* bare Co(0001), surface Co atom (bonded to 9 Co, and to Cl of the adsorbate; level with the adsorbate-free surface's top heavy atom; one of 3 alike) beside the adsorbed product of the step SiCl4 → SiCl3* + Cl*, coverage 1.19 per nm²: r²SCAN ΔSCF on r²SCAN+rVV10 geometries (remark: its lab check passed, but had no case like this; the product may have lower forms; about the mean of a spin-split line) XPS chemical shift of Co 2p3/2 from the substrate component -0.18 eV, initial-state contribution to the Co 2p3/2 core-level shift relative to the substrate peak -0.17 eV, final-state contribution to the Co 2p3/2 core-level shift relative to the substrate peak -0.01 eV